{"formula": "monoclinic HfO2", "case": "calcium–silicon defect pair (Ca_Hf–Si_Hf)", "xc": "HSE06", "binding energy (Ca_Hf′′ + Si_Hf^{×} ⇌ (Ca_Hf–Si_Hf)′′, energy released on pairing) [eV]": 0.71}
{"formula": "monoclinic ZrO2", "case": "germanium–vacancy defect pair (Ge_Zr–Va_O)", "xc": "HSE06", "binding energy (Fermi level at the host's own trapped hole's level, energy released on pairing) [eV]": 0.41, "binding energy (EF at midgap, energy released on pairing) [eV]": 0.82, "binding energy (EF at the CBM, energy released on pairing) [eV]": 0.82, "binding energy (neutral defects, energy released on pairing) [eV]": 2.39}